First-principles data

crystal & case & functional & remark & result \\
\hline
bare RuAl(110) & surface Ru atom (bonded to 6 Al and 4 Ru, and to Ru of the adsorbate; 0.1 Å above the adsorbate-free surface's top heavy atom) beside intact adsorbed RuCp2, coverage 1.00 per nm² & r²SCAN ΔSCF on r²SCAN+rVV10 geometries & its lab check passed, but had no case like this; partly dissociated, with a bond stretched by over 18%; its calibration, in a metal, may not carry over; at best metastable, as a reacted form is lower & EB(Ru 3d5/2) (EF = 0, calibrated to one experimental line) 278.56 eV \\
amorphous Al2O3 with 7.2 OH per nm² & Ru atom (in a molecule with no bond to the surface; bonded to 7 C) of intact adsorbed tricarbonyl(1,3-cyclohexadiene)ruthenium, coverage 0.90 per nm² & HSE06 ΔSCF on r²SCAN+rVV10 geometries & its lab check passed, but had no case like this; one small patch, and a learned potential made the glass; the surface is metastable, as it has a lower form; its calibration, in a metal, may not carry over; less sure for a transition metal in a compound & binding energy Eb of the ruthenium 3d5/2 level with respect to the vacuum level of the surface without adsorbates (calibrated to one measured line) 287.10 eV \\
bare Ru(0001) & surface Ru atom (bonded to 9 Ru, and to Cl of the adsorbate; level with the adsorbate-free surface's top heavy atom; one of 2 alike) beside intact adsorbed SiMeCl3, coverage 0.99 per nm² & RPBE ΔSCF on r²SCAN+rVV10 geometries & its lab check passed, but had no case like this; at best metastable, as a reacted form is lower & EB(Ru 3d5/2) (EF = 0, calibrated to one experimental line) 279.69 eV; Ru 3d5/2 binding energy shift relative to the substrate peak -0.30 eV \\
hydroxylated monoclinic HfO2(-111) surface (2.3 terminal OH/nm², 2.3 bridging OH/nm²) & Ru atom (in C8H10O2Ru; bonded to 6 C, and to O of the surface) of the adsorbed product of the step Ru(dmbd)(CO)3 → Ru(dmbd)(CO)2* + CO (dmbd = 2,3-dimethylbutadiene), 0.76 nm⁻² coverage & PBEsol ΔSCF on r²SCAN+rVV10 geometries & its lab check passed, but had no case like this; its calibration, in a metal, may not carry over; the product may have lower forms; less sure for a transition metal in a compound & binding energy Eb of the ruthenium 3d5/2 level with respect to the vacuum level of the surface without adsorbates (calibrated to one measured line) 286.09 eV \\
clean GaAs(110) surface & Ru atom (bonded to 4 O, and to As of the surface) of intact adsorbed RuO4, 0.74 nm⁻² coverage & PBEsol ΔSCF on r²SCAN+rVV10 geometries & its lab check passed, but had no case like this; partly dissociated, with a bond stretched by over 18%; its calibration, in a metal, may not carry over; a bond of the surface opens; less sure, as electrons probably drifted into a level that the hole pulls down; functionals disagree widely; less sure for a transition metal in a compound & binding energy Eb of the ruthenium 3d5/2 level with respect to the vacuum level of the surface without adsorbates (calibrated to one measured line) 287.80 eV \\
bare Co(0001) & Ru atom (bonded to 6 C, and to 4 Co of the surface) of intact adsorbed RuCp2, coverage 1.19 per nm² & r²SCAN ΔSCF on r²SCAN+rVV10 geometries & its lab check passed, but had no case like this; partly dissociated, with a bond stretched by over 18%; its calibration, in a metal, may not carry over; at best metastable, as a reacted form is lower; about the mean of a spin-split line; less sure for a transition metal in a compound & EB(Ru 3d5/2) (EF = 0, calibrated to one experimental line) 279.66 eV \\